Q: What does DFT (LDA) give for wurtzite AlN with 16.7% Mg and 16.7% Hf on the cation sublattice ((0001) thin film, in-plane biaxial strain +1%, one Al32Mg8Hf8N48 quasirandom supercell, homogeneous ferroelectric switching along the path through the planar h-BN-like configuration) (remark: not checked against measurements)?
A: The switching barrier is 158.1 meV per formula unit, the energy of the reversed state relative to the start, with the dopants left in place is -6.8 meV per formula unit and the spontaneous polarization (half the charge switched along c) is 109.2 μC/cm².